Simulation summary

## a free-standing (001) film of 4 cation layers cut from tetragonal (P42/nmc) HfO2, indexed on a 3.6 × 3.6 × 5.2 Å cell, with 2 H2O taken up on each face per 25 Å² cell
r²SCAN+rVV10 results
remark: not checked against measurements; the film left that phase as it relaxed, and what it became depends on the search
surface excess energy per unit area relative to the parent crystal and gaseous H2O at 0 K, averaged over both sides: -0.257 J/m2
formation energy relative to monoclinic P21/c bulk and gas-phase H2O at 0 K: 26.0 meV per cation

## unsupported 8-cation-layer (101) slab cleaved from ferroelectric o-Hf0.5Zr0.5O2 (Pca21), polar axis: c, cation order: alternating Hf/Zr planes, cell: 1×2 (74 Å²), adsorbates per cell: 1 OH⁻ (positive face) and 1 H⁺ (negative face)
one-shot HSE06 on r²SCAN+rVV10 orbitals and geometries results
remark: not checked against measurements; includes the effect of the field from its faces' net charge
surface excess energy per unit area relative to the parent crystal and gaseous H2O at 0 K, averaged over both sides: 1.437 J/m2
formation energy relative to monoclinic P21/c bulk and gas-phase H2O at 0 K: 478.9 meV per cation
H2O adsorption energy per pair of charges placed on the faces, relative to the clean slab (negative if exothermic): -3.359 eV

## unsupported 2-cation-layer (001) slab cleaved from ferroelectric o-ZrO2 (Pca21), bare slab, polar direction along c, face labels follow the polarization of the bulk-truncated structure
one-shot HSE06 on r²SCAN+rVV10 orbitals and geometries results
remark: not checked against measurements; the film left that phase as it relaxed, and what it became depends on the search
surface excess energy per unit area relative to the parent crystal, averaged over both sides: 1.165 J/m2
total energy relative to the bulk m-phase (P21/c): 1033.1 meV per cation